{"formula": "CrPd₁₄Te", "sg": "P4/mmm, no. 123", "case": "neutral missing Pd atom (VPd) (site 5 of 5), 32-atom host supercell", "xc": "GGA-PBEsol", "density of states within about 0.4 eV of the Fermi level [states/eV per atom]": 1.208, "spin polarisation near the Fermi level [%]": 18.77, "net spin moment of the cell [μB]": 5.23, "largest spin moment on one atom [μB]": 3.022}
{"formula": "AgBC₄P₂N₂", "sg": "Cmm2, no. 35", "xc": "GGA-PBEsol", "mean electronic relative permittivity": 3.243, "long-wavelength refractive index (mean over directions)": 1.801}
{"formula": "Na₄Li₄HfSnO₈", "sg": "P-1, no. 2", "xc": "mBEEF", "onset of strong absorption (10 per μm) [eV]": 4.658, "reflectance at 589 nm [%]": 7.851, "refractive index at 589 nm": 1.779, "extinction coefficient at 589 nm": 0.000, "refractive index at 193 nm": 2.015, "extinction coefficient at 193 nm": 0.463}
{"formula": "WMo₂Se₂Te₄", "sg": "P-6m2, no. 187", "case": "As on the Te site (AsTe) (site 2 of 2), sublattice concentration 1/16", "xc": "r2SCAN+rVV10", "substitution energy [eV]": 0.75}